First-principles data

[r²SCAN+rVV10] isolated Mo adatom on Cu(111) under 3% biaxial compressive strain: shortest adatom–Cu bond length at the global-minimum site = 2.55 Å, height h at the preferred adsorption site, above the top atom of the clean surface = 2.10 Å, q_Bader at the most stable adsorption site = 0.44 e, magnitude of the adatom's Hirshfeld magnetic moment (spin only) at the lowest-energy site = 4.26 μB